Simulation summary

B2GP-PLYP-D3(BJ)//ωB97X-D3(BJ) predicts that gaseous Sb(NH2) (name: amidoantimony) (remark: not checked against measurements; a ground state's spin is unsure) has a vertical ionization potential of 7.48 eV, an adiabatic ionization potential of 7.27 eV, a vertical EA of 0.81 eV and an electron affinity E(optimized neutral) − E(optimized anion) of 0.89 eV. B2GP-PLYP-D3(BJ)//ωB97X-D3(BJ) gives gaseous Mn(OAc)2 (name: bis(acetato)manganese) (remark: not checked against measurements; spin-contaminated) a vertical ionization potential of 9.93 eV. ωB97M-V//ωB97X-D3(BJ) predicts that gaseous BiH2 (name: bismuth dihydride) (remark: not checked against measurements) has a vertical ionization potential of 8.16 eV, a vertical EA of 1.25 eV, an electron affinity E(optimized neutral) − E(optimized anion) of 1.29 eV and a vertical electron detachment energy of the anion of 1.27 eV. PBE0-D3(BJ)//ωB97X-D3(BJ) gives gaseous CoMe(CO)3 (name: tricarbonyl(methyl)cobalt) (remark: not checked against measurements; the double hybrid and the other functionals disagree; a ground state's spin is unsure) a vertical ionization potential of 7.59 eV, an adiabatic ionization potential of 7.30 eV, a vertical EA of 0.96 eV and an electron affinity E(optimized neutral) − E(optimized anion) of 1.64 eV. B2GP-PLYP-D3(BJ)//ωB97X-D3(BJ) gives gaseous BMe(OEt) (name: ethoxo(methyl)boron) (remark: not checked against measurements) a vertical ionization potential of 7.23 eV, an adiabatic ionization potential of 5.50 eV, an electron affinity E(optimized neutral) − E(optimized anion) of 0.05 eV and a vertical electron detachment energy of the anion of 0.33 eV. PBE0-D3(BJ)//ωB97X-D3(BJ) gives gaseous ZrH(NHMe)3 (name: hydridotris(methylamido)zirconium) (remark: not checked against measurements) a vertical ionization potential of 8.09 eV and an adiabatic ionization potential of 7.53 eV. PBE0-D3(BJ)//ωB97X-D3(BJ) gives gaseous RuMeF3 (name: trifluoro(methyl)ruthenium) (remark: not checked against measurements; a ground state's spin is unsure) a vertical ionization potential of 10.06 eV, a vertical EA of 2.01 eV and an electron affinity E(optimized neutral) − E(optimized anion) of 3.03 eV. ωB97M-V//ωB97X-D3(BJ) predicts that gaseous Hf(EtCp)(NMe2) (name: (dimethylamido)(ethylcyclopentadienyl)hafnium) (remark: not checked against measurements; spin-contaminated) has a vertical ionization potential of 5.99 eV, a first adiabatic ionization energy (cation relaxes to a rearranged structure) of 5.19 eV, a vertical EA of 0.18 eV, an electron affinity E(optimized neutral) − E(optimized anion) of 0.24 eV and a vertical electron detachment energy of the anion of 0.29 eV. PBE0-D3(BJ)//ωB97X-D3(BJ) predicts that gaseous CHF2CF2CH2F (name: 1,1,2,2,3-pentafluoropropane) has a vertical ionization potential of 12.04 eV and an adiabatic ionization potential of 11.02 eV. r2SCAN-D4//ωB97X-D3(BJ) gives gaseous SiClBrI2 (name: bromochlorodiiodosilane) (remark: this method's mean absolute error is over its lab check's limit) a vertical ionization potential of 9.23 eV. B2GP-PLYP-D3(BJ)//ωB97X-D3(BJ) gives gaseous InMe2(OH) (name: hydroxodimethylindium) (remark: not checked against measurements) a vertical ionization potential of 9.57 eV, an adiabatic ionization potential of 8.58 eV, an electron affinity E(optimized neutral) − E(optimized anion) of 0.38 eV and a vertical electron detachment energy of the anion of 1.17 eV. PBE0-D3(BJ)//ωB97X-D3(BJ) gives gaseous BMe2(NH2) (name: aminodimethylborane) a vertical ionization potential of 10.33 eV. B2GP-PLYP-D3(BJ)//ωB97X-D3(BJ) predicts that gaseous MoO2ClBr (name: bromochlorodioxomolybdenum) (remark: not checked against measurements) has a vertical ionization potential of 11.39 eV, an adiabatic ionization potential of 11.11 eV, a vertical EA of 1.69 eV, an electron affinity E(optimized neutral) − E(optimized anion) of 2.41 eV and a vertical electron detachment energy of the anion of 2.72 eV. PBE0-D3(BJ)//ωB97X-D3(BJ) gives gaseous MoCl(PMe3) (name: chloro(trimethylphosphine)molybdenum) (remark: not checked against measurements) a vertical ionization potential of 7.21 eV, an adiabatic ionization potential of 6.41 eV, a vertical EA of 0.23 eV, an electron affinity E(optimized neutral) − E(optimized anion) of 0.25 eV and a vertical electron detachment energy of the anion of 0.30 eV. PBE0-D3(BJ)//ωB97X-D3(BJ) gives gaseous HfMe(OMe) (name: methoxo(methyl)hafnium) (remark: not checked against measurements) a vertical ionization potential of 6.37 eV, an adiabatic ionization potential of 5.99 eV, a vertical EA of 0.33 eV, an electron affinity E(optimized neutral) − E(optimized anion) of 0.39 eV and a vertical electron detachment energy of the anion of 0.50 eV. ωB97M-V//ωB97X-D3(BJ) gives gaseous Al(allyl)Me2 (name: (allyl)dimethylaluminium) (remark: not checked against measurements) a vertical ionization potential of 8.61 eV and an adiabatic ionization potential of 7.76 eV. CCSD(T)//ωB97X-D3(BJ) gives gaseous ScF (name: scandium monofluoride) (remark: not checked against measurements; not a one-electron transition, so may not be a spectrum's first strong band) a vertical ionization potential of 6.77 eV. ωB97M-V//ωB97X-D3(BJ) gives gaseous GaMe(nBu) (name: butyl(methyl)gallium) (remark: not checked against measurements) a vertical ionization potential of 6.66 eV, an adiabatic ionization potential of 5.53 eV, a vertical EA of 0.50 eV, an electron affinity E(optimized neutral) − E(optimized anion) of 1.06 eV and a vertical electron detachment energy of the anion of 1.33 eV. r2SCAN-D4//ωB97X-D3(BJ) gives gaseous TaF4(NCO) (name: tetrafluoro(isocyanato)tantalum) (remark: not checked against measurements) a vertical ionization potential of 11.92 eV, an adiabatic ionization potential of 10.78 eV, a vertical EA of 0.78 eV, an electron affinity E(optimized neutral) − E(optimized anion) of 1.30 eV and a vertical electron detachment energy of the anion of 2.50 eV. PBE0-D3(BJ)//ωB97X-D3(BJ) predicts that gaseous GaBr3(NHMe2) (name: tribromo(dimethylamine)gallium) (remark: not checked against measurements) has a vertical ionization potential of 9.51 eV, an adiabatic ionization potential of 9.12 eV, an electron affinity E(optimized neutral) − E(optimized anion) of 0.94 eV and a vertical electron detachment energy of the anion of 2.43 eV. B2GP-PLYP-D3(BJ)//ωB97X-D3(BJ) gives gaseous BBr3(NCMe) (name: (acetonitrile)tribromoboron) (remark: not checked against measurements) a vertical ionization potential of 9.09 eV, an adiabatic ionization potential of 8.79 eV, a vertical EA of 0.10 eV, an electron affinity E(optimized neutral) − E(optimized anion) of 1.41 eV and a vertical electron detachment energy of the anion of 3.04 eV. B2GP-PLYP-D3(BJ)//ωB97X-D3(BJ) gives gaseous TiCpF3 (name: (cyclopentadienyl)trifluorotitanium) (remark: not checked against measurements) a vertical ionization potential of 9.99 eV, an adiabatic ionization potential of 9.45 eV, a vertical EA of 0.32 eV, an electron affinity E(optimized neutral) − E(optimized anion) of 1.13 eV and a vertical electron detachment energy of the anion of 1.69 eV. PBE0-D3(BJ)//ωB97X-D3(BJ) gives gaseous Si(vinyl)F3 (name: trifluoro(vinyl)silane) (remark: not checked against measurements) a vertical ionization potential of 11.27 eV and an adiabatic ionization potential of 10.50 eV. ωB97M-V//ωB97X-D3(BJ) gives gaseous Ti(SiCl3)Cl3 (name: trichloro(trichlorosilyl)titanium) (remark: not checked against measurements) a vertical ionization potential of 9.91 eV, a first adiabatic ionization energy (cation relaxes to a rearranged structure) of 7.40 eV, a vertical EA of 2.73 eV, an electron affinity E(optimized neutral) − E(optimized anion) of 3.43 eV and a vertical electron detachment energy of the anion of 3.87 eV.